Calculated properties

gaseous ReF5 | r2SCAN-D4//PBE0-D3(BJ) | open-shell broken-symmetry singlet energy relative to the triplet 34.3 kJ mol⁻¹
θ-Al2O3 in C2/m, vacancy of Al, in its lowest form at each charge | DFT-HSE06 (remark: the supercell may bias an open shell's anisotropy; not checked against measurements) | lowest principal value of the defect elastic dipole, q = -1, Fermi energy at the valence-band maximum (expansion positive) -12.7 eV | intermediate principal value of the elastic dipole tensor (positive = expansive) for charge state -1, Fermi level at the VBM -3.7 eV | maximum principal elastic dipole, charge -1, E_F − E_VBM = 0 (positive for expansion) 7.8 eV
cubic Y2O3 in Ia-3, aluminum at an interstitial site (Al_{i}) | DFT-HSE06 (remark: a lower state may be missing; this method missed its lab check on levels) | 0–0 transition energy for hole capture starting from charge state +2 4.27 eV | relaxation energy for hole capture in charge state +2 1.12 eV | average phonon energy for hole capture in charge state +2 52 meV | HR factor S, lower limit (h⁺ capture, charge state +2) 21.7 | classical activation energy for non-radiative capture of a hole by the defect with charge +2 2.21 eV | vertical emission energy for radiative hole capture by the +2 state 3.15 eV
α-quartz SiO2 in P3221, As on Si's site next to F on O's site, charge 0, atom: F with 1 Si at 1.58 Å, part of the defect | DFT-r2SCAN | ground-state partial charge on fluorine from Bader analysis -0.84 e